Simulation summary

| formula | symmetry | case | method | remark | result | measured |
|---|---|---|---|---|---|---|
| Ta5VAu2 | No. 115 | - | MACE-MPA-0 (machine-learned potential) | - | lowest q = 0 optical phonon frequency ν_opt (minus sign if imaginary) 56.31 cm-1 | - |
| Ba2SrCaSe3S | No. 6 | - | DFT-HSE06 | - | lattice parameter a 7.737 Å; lattice parameter b 4.457 Å; c 7.757 Å; crystallographic density D_x 4.423 g/cc; average nearest-neighbour interatomic distance 3.091 Å | - |
| TaPt4S7Se3 | No. 156 | - | r2SCAN+D3(BJ) | - | N(E) within ~0.4 eV of E_F 0.191 states/eV per atom | - |
| tetragonal germanium(IV) oxide | - | - | DFT-PBEsol | - | crystallographic density D_x 6.144 g/cc; average nearest-neighbour interatomic distance 1.885 Å; lattice parameter a 4.426 Å; c 2.887 Å; mean bond length between the Ge site and its 6 nearest neighbours 1.896 Å | density 6.286 g/cm³ (rutile, 293 K, X-ray), a = 4.4, c = 2.9 Å (tetragonal) |
| TaTiPtAl3 | No. 164 | P-3m1 ordered phase, 62% dissimilar pairs | rSCAN | - | N(E) within ~0.4 eV of E_F 0.631 states/eV per atom | - |
| C10H8I2N2Pt | No. 15 | - | DFT (LDA) | doubtful | average electron effective mass 2.61 m₀ | - |
| Ag2S3 | No. 166 | P = 5 GPa | rVV10 | - | volume 17.8 Å3/atom | - |
| TaZr4W5 | No. 123 | - | DFT-r2SCAN | - | crystallographic density D_x 13.27 g/cc; average nearest-neighbour interatomic distance 2.861 Å; lattice parameter a 3.298 Å; c 16.86 Å; mean bond length between the Zr site and its 8 nearest neighbours 2.898 Å | - |